Simulation summary

SCAN+rVV10 predicts that the (100) surface of Mo2RuTe4 (P-1) (13.8 Å film) (remark: doubtful: it includes the strain energy of another functional's geometry) has a surface energy γ of 0.39 J/m2.

PBEsol gives a neutral antimony-site vacancy in In5Ga3P6Sb2 (Fmm2, No. 42) (32-atom simulation cell) (remark: doubtful: the moment doesn't fit the electron count, so bands are partly filled on this k-mesh) a calculated maximum bandgap in the neighbourhood of the Fermi energy of 0.202 eV and a calculated energy of the lowest unoccupied state relative to the highest occupied state of 0.000 eV.

r²SCAN+SOC gives PtAu3 (I4/mmm) (remark: doubtful: it includes the strain energy of another functional's geometry) a formation enthalpy of 0.02 eV atom⁻¹.

r2SCAN predicts that a neutral Se vacancy (site 2 of 5) in Ta2Sn3Se10 (P-1) (30-atom cell, from the pure elements) (remark: doubtful: it includes the strain energy of another functional's geometry) has an E_f of 1.93 eV.